1. Ga$_{3}$Al$_{3}$P$_{2}$Sb$_{4}$ (#156), +0.75% [11-20] uniaxial strain: PET-OMat-S (machine-learned potential) lowest q = 0 optical phonon frequency ν$_{opt}$ (minus sign if imaginary) 29.98 cm-1
2. Hf$_{3}$CuZn$_{2}$ (#123): r2SCAN meta-GGA lowest q = 0 optical phonon frequency ν$_{opt}$ (minus sign if imaginary) 75.94 cm-1
3. Pb$_{3}$SnSe$_{4}$ (#166), (0001)-plane biaxial strain: -3%: DFT (PBEsol) lowest q = 0 optical phonon frequency ν$_{opt}$ (minus sign if imaginary) 41.50 cm-1
4. Sc$_{3}$Zn$_{2}$Ga (#123): DFT (PBEsol) lowest q = 0 optical phonon frequency ν$_{opt}$ (minus sign if imaginary) 110.2 cm-1, 300 K lattice-scattering resistivity in the basal plane 35.06 μΩ cm, ρ$_{c}$ (phonon-limited, 300 K) 39.78 μΩ cm, electron-phonon coupling parameter 0.294, electronic mean free path ℓ at 300 K 4.402 nm